Computed values

(100) ZrTiZnGa surface in I4̄m2, 8.3 Å thick film | r2SCAN+D3(BJ)-ATM | E_vac − E_F 4.0 eV
(110) Hf₂NbGa surface in P4/mmm, 7.3 Å thick film | BEEF-vdW | E_vac − E_F 4.5 eV
WNiSi in Pnma, (001) surface, 6.9 Å film | HISS | E_vac − E_F 4.5 eV
WVS₄ in Pmma, 2D form, layer count 1 | r2SCAN+D3(BJ) | E_vac − E_F 6.0 eV
FeCo4 in R-3m, (0001) surface, 4.0 Å film | r2SCAN | E_vac − E_F 4.7 eV
YZnNiGe2 in I-4m2, (100) surface, 4.0 Å film | r2SCAN+rVV10 (remark: doubtful) | E_vac − E_F 4.1 eV
(001) Co₂Ni surface in I4₁/amd, 10.3 Å thick film | HSE06 | E_vac − E_F 4.4 eV
ScAlGe, (100) thin film, film thickness ~8 Å, plane indexed on the ordered lattice, Ga replacing the outermost Al atoms | WC | E_vac − E_F 3.2 eV
NiAs-type CoS in P63/mmc, (10-10) surface, 8.6 Å film | MS-PBEl | E_vac − E_F 5.1 eV; vs experiment: CoS (P63/mmc): work function = 4.21 eV (powder, UPS)
(010) Ca₂NiC₂ surface in P3̄m1, 8.9 Å thick film | r2SCAN | E_vac − E_F 3.0 eV
(100) Au₃Ag₈ surface in C2/m, 4.4 Å thick film | HSE06 (remark: doubtful) | E_vac − E_F 4.4 eV
(110) WRu₃CoSi₅ surface in P4mm, 6.2 Å thick film | HSE06 (remark: doubtful: the k-mesh, or the interpolation on it, may be too coarse) | E_vac − E_F 4.9 eV
PdAl3 in Pnma, (100) surface, 16.8 Å film | HSE06 | E_vac − E_F 4.1 eV
(110) Au₅Zn₂Al₂ surface in C2/m, 8.2 Å thick film | PBEsol | E_vac − E_F 4.6 eV
CoPtCu4 in P-3m1, (10-10) surface, 6.7 Å film | PBEsol | E_vac − E_F 4.9 eV
(101̄0) RhNi₂Te₆ surface in P3̄1m, 11.6 Å thick film | PBEsol | E_vac − E_F 4.9 eV
(110) ZrW₄Mo₅ surface in P4/mmm, 6.7 Å thick film | HSE06 | E_vac − E_F 4.7 eV
(100) CaNiGe surface in P4/nmm, 8.3 Å thick film | SCAN+rVV10 | E_vac − E_F 3.4 eV
NiNb2S4Se2, sheet | r2SCAN+SOC | E_vac − E_F 5.5 eV
Mg2LaZn4 in I4/mmm, (100) surface, 3.5 Å film | optB88-vdW | E_vac − E_F 3.1 eV
(111) Ni₆BSn₂ surface in Fm3̄m, 17.4 Å thick film | r2SCAN | E_vac − E_F 4.8 eV
Sn₅S₆Se₄, point defect As_S (site 2 of 3) in a sheet, 1 in every 12 substituted | PBEsol | E_vac − E_F 6.0 eV
(110) NbMo₃ surface in Fm3̄m, 6.7 Å thick film | r2SCAN | E_vac − E_F 4.7 eV
(110) TiNi₄ surface in I4/m, 4.0 Å thick film | LDA | E_vac − E_F 4.9 eV